DFT results

| formula | symmetry | system | functional | remark | enthalpy relative to the wurtzite structure [meV/atom] |
|---|---|---|---|---|---|
| cubic CdS | F-43m, no. 216 | P = 3 GPa | DFT-LDA | doubtful: it includes the strain energy of another functional's geometry | 0.710 |